{"compound": "Sc2CuSi", "space_group": "P21/m", "method": "r2SCAN+rVV10", "shear modulus [GPa]": 57, "Young's modulus [GPa]": 144}